Computed values

Compound, Symmetry, Functional, Spin splitting ΔEVB [meV], Spin splitting of the conduction band [meV]
C₁₅H₁₆O₂, P2₁, r2SCAN + SOC, 0.00, 0.00